freestanding HfO₂ membrane with (010) faces and 6 cation layers, derived from the centrosymmetric Pbcn polymorph, indexing cell: 4.9 × 5.7 × 5.2 Å, adsorbates: none by HSE06 on r2SCAN+rVV10 geometries (remark: this method missed its lab check; the k-mesh can miss a band edge) → ionisation energy (from the bulk band edge, mean of both faces) 8.55 eV
a free-standing (100) film of 6 cation layers cut from monoclinic (P21/c) ZrO2, with 2 HF taken up on each face per 28 Å² cell by HSE06 on r2SCAN+rVV10 geometries (remark: not checked against measurements; sensitive to the arrangement of H; the k-mesh can miss a band edge) → ionisation energy (mean of both faces) 8.76 eV, electron affinity (mean of both faces) 3.36 eV, computed band gap (counting any surface states) 5.40 eV
isolated slab with 6 metal-atom layers built from bulk P21/c Hf₀.₅Zr₀.₅O₂ in the (010) orientation, alternating Hf and Zr planes, 4 H₂O adsorbed per 27 Å² cell on each surface by HSE06 on r2SCAN+rVV10 geometries (remark: not checked against measurements; some molecules are loosely bound and turn easily; sensitive to the arrangement of H; the k-mesh can miss a band edge) → ionisation energy (face with the higher vacuum level) 7.67 eV, ionisation energy (face with the lower vacuum level) 6.45 eV, electron affinity (face with the higher vacuum level) 2.16 eV, electron affinity (face with the lower vacuum level) 0.94 eV, computed band gap (counting any surface states) 5.51 eV
a free-standing (100) film of 6 cation layers cut from brookite (Pbca) TiO2, indexed on a 9.2 × 5.4 × 5.1 Å cell, at -2% biaxial strain, bare by r2SCAN+rVV10 (remark: not checked against measurements; the k-mesh can miss a band edge) → ionisation energy (mean of both faces) 8.03 eV, electron affinity (mean of both faces) 5.27 eV, computed band gap (counting any surface states) 2.76 eV
free-standing (110) film of 12 cation layers cut from zinc blende (F-43m) AlN, indexing cell: 4.4 × 4.4 × 4.4 Å, adsorbates: none by one-shot HSE06 on r2SCAN+rVV10 orbitals and geometries (remark: this method missed its lab check; the k-mesh can miss a band edge) → ionisation energy (from the bulk band edge, mean of both faces) 7.01 eV
substrate-free Hf₀.₅Zr₀.₅O₂ film 6 cation layers thick, cut parallel to the (101) plane of the tetragonal P42/nmc crystal, indexed on a 3.6 × 3.6 × 5.2 Å cell, Hf and Zr in alternate planes, bare, doped with 1 La for Hf and 1 interstitial H per 45 Å² cell, dopants in the second cation layer by one-shot HSE06 on r2SCAN+rVV10 orbitals and geometries (remark: not checked against measurements; the doped film is only metastable; the k-mesh can miss a band edge) → ionisation energy (face near the dopants) 7.85 eV, ionisation energy (far face) 7.84 eV, electron affinity (face near the dopants) 2.53 eV, electron affinity (far face) 2.53 eV, computed band gap (counting any surface states) 5.31 eV
substrate-free Hf₀.₅Zr₀.₅O₂ film 6 cation layers thick, cut parallel to the (101) plane of the tetragonal P42/nmc crystal, indexed on a 3.6 × 3.6 × 5.2 Å cell, Hf and Zr in alternate planes, bare, doped with 1 Ge for Hf per 45 Å² cell, dopants in the second cation layer by r2SCAN+rVV10 (remark: not checked against measurements; the k-mesh can miss a band edge) → ionisation energy (face near the dopants) 7.23 eV, ionisation energy (far face) 7.15 eV, electron affinity (face near the dopants) 2.90 eV, electron affinity (far face) 2.82 eV, computed band gap (counting any surface states) 4.33 eV